Calculated properties

r²SCAN+rVV10 predicts that TaNbCo4 (P-6m2, #187) has an electronic DOS in a window of about ±0.4 eV centered on the Fermi energy of 1.197 states/eV per atom, a spin polarization near the Fermi level of -15.68 % and a largest local magnetic moment (spin contribution) of 1.734 μB.
rVV10 gives Lu4B3C4 (P2/m) an electronic DOS in a window of about ±0.4 eV centered on the Fermi energy of 0.221 states/eV per atom.
HSEsol gives a substitutional N impurity at the S site in Hf2CS (R3m, #160) (x_N = 11.1%) an electronic DOS in a window of about ±0.4 eV centered on the Fermi energy of 0.117 states/eV per atom.
DFT-PBEsol gives a substitutional Co impurity at the Mn site (next to 10 Ir and 2 Mn) in Mn3Ir5 (Cmmm, #65) (1 of 12 replaced) (remark: doubtful: the cells may be in different spin or electronic states, so their differences needn't come from the stated change) an electronic DOS in a window of about ±0.4 eV centered on the Fermi energy of 0.989 states/eV per atom, a spin polarization near the Fermi level of 19.98 %, a net spin magnetic moment per cell of 11.86 μB and a largest local magnetic moment (spin contribution) of 2.410 μB.
vdW-DF3-opt2 gives ScGe2BiSe5 (P3m1) an electronic DOS in a window of about ±0.4 eV centered on the Fermi energy of 0.228 states/eV per atom.
r²SCAN+SOC gives Ta2WV3C6 (C2/m) an electronic DOS in a window of about ±0.4 eV centered on the Fermi energy of 0.460 states/eV per atom.
r²SCAN+rVV10 predicts that a neutral Au vacancy defect in CrAu2 (I4/mmm, #139) (supercell of 24 atoms) has an electronic DOS in a window of about ±0.4 eV centered on the Fermi energy of 0.533 states/eV per atom, a net spin magnetic moment per cell of 0.086 μB and a largest local magnetic moment (spin contribution) of 3.861 μB.
DFT (LDA) predicts that a substitutional Fe impurity at the Pd site (site 1 of 4) in Pd20Te7 (R-3, #148) (1 of 20 replaced) has an electronic DOS in a window of about ±0.4 eV centered on the Fermi energy of 0.522 states/eV per atom, a spin polarization near the Fermi level of -16.48 %, a net spin magnetic moment per cell of 3.214 μB and a largest local magnetic moment (spin contribution) of 2.883 μB.
r²SCAN+rVV10 predicts that NbSnPt2S8 (C2/m, #12) has an electronic DOS in a window of about ±0.4 eV centered on the Fermi energy of 0.196 states/eV per atom.
DFT-PBEsol gives In substituting for Hf (4-fold site) in Hf3Ge2 (P4/mbm) (1 in 18) an electronic DOS in a window of about ±0.4 eV centered on the Fermi energy of 0.543 states/eV per atom.
r²SCAN+rVV10 gives a substitutional Pt impurity at the Pd site in LaYPd2 (P4/mmm, #123) (1 of 16 replaced) an electronic DOS in a window of about ±0.4 eV centered on the Fermi energy of 0.728 states/eV per atom.
DFT-PBEsol gives Al substituting for Ga in Y3NiIn2Ga3 (P31m) (1 in 9) an electronic DOS in a window of about ±0.4 eV centered on the Fermi energy of 0.402 states/eV per atom.